Calculated properties

| compound | case | functional | E_el(septet) − E_el(quintet) [eV] |
|---|---|---|---|
| gaseous Mo(OH)⁻ | quintet, anion of: hydroxomolybdenum | B2GP-PLYP-D3(BJ)//ωB97X-D3(BJ) | 0.32 |
| gaseous ReH2⁺ | quintet, cation of: rhenium dihydride | r2SCAN-D4//ωB97X-D3(BJ) | 0.43 |
| gaseous MnCp(NH2)⁻ | quintet, anion of: amido(cyclopentadienyl)manganese | PBE0-D3(BJ)//ωB97X-D3(BJ) | 0.23 |